First-principles data

We ran r2SCAN on In1 La1 N1 Y2 (P4/mmm) (remark: doubtful: the cell and its end members may not have kept one structure) and found that its La3InN–Y3InN mixing energy (Pm-3m endmembers as reference) is 44.26 meV/atom.